Simulation summary

DFT-PBEsol run on monoclinic CuAu4Pd3 (010) (C2/m, No. 12), 10.0 Å film finished: vacuum work function = 5.29 eV
HISS run on Fe7Si (I4/mmm), (100) surface, 7.9 Å film (remark: doubtful) finished: vacuum work function = 4.66 eV
optB88-vdW run on Mg6Ir2Rh, (0001) film, about 8 Å thick (on the ordered crystal's own axes), with Ag for the outermost Mg finished: vacuum work function = 4.43 eV
DFT (r2SCAN) run on NiFe4, (10-11)-cut slab, about 8 Å thick ({733} on the underlying cubic axes), with Ru for the outermost Fe finished: vacuum work function = 4.48 eV